Compound, Space group, Case, Method, Result
IrSe2, P-3m1, "(0001) surface, slab: large", DFT-r2SCAN, r2SCAN-calculated hydrogen adsorption energy ΔE_H 0.03 eV; r2SCAN-calculated adsorption energy E_ads for CO -0.03 eV; r2SCAN adsorption energy of H relative to that of CO 0.06 eV
Co-Ni-Al compound CoNi₄Al₃, "Cmmm, No. 65", "(221) slab, slab: large", DFT-r2SCAN, r2SCAN-calculated hydrogen adsorption energy ΔE_H -0.82 eV
dysprosium molybdenum selenide (DyMo₆Se₈), "R-3, No. 148", (11-20) slab, DFT-r2SCAN, r2SCAN-calculated hydrogen adsorption energy ΔE_H 0.24 eV
iron nickel arsenide (FeNiAs₄), "P2/m, No. 10", "(110) slab, slab: large", DFT-r2SCAN, r2SCAN-calculated hydrogen adsorption energy ΔE_H -0.24 eV
L12 TiCo₃, "Pm-3m, No. 221", "(111) slab, slab: large", DFT-r2SCAN, r2SCAN-calculated hydrogen adsorption energy ΔE_H -0.90 eV; r2SCAN-calculated nitrogen adsorption energy ΔE_N -1.07 eV; difference in adsorption energies (H minus N) at the r²SCAN level 0.18 eV
NiAs-type CuSn, P63/mmc, "(11-22) surface, slab: large", DFT-r2SCAN, r2SCAN-calculated hydrogen adsorption energy ΔE_H 0.09 eV
Tb6ThSe8, C2/m, (111) surface, DFT-r2SCAN, r2SCAN-calculated hydrogen adsorption energy ΔE_H -0.29 eV
Hf-Zr-Pd compound Hf₆Zr₈Pd₇, "I4/mmm, No. 139", "(001) slab, slab: large", DFT-r2SCAN, r2SCAN-calculated hydrogen adsorption energy ΔE_H -0.26 eV